Calculated properties

BiSbTe3 (Cm, no. 8), Cm order with 48% unlike pairs by PBE+D3(BJ) => volume 32.6 Å³ per atom
Ti2TaNbRu4 (P4/mmm) by PET-OMAD-S (machine-learned potential) => elastic constant C44 83.74 GPa, Poisson's ratio (Hill average) 0.355, longitudinal speed of sound in a polycrystal 5.494 km/s, transverse speed of sound in a polycrystal 2.603 km/s, elastic Debye temperature 354.7 K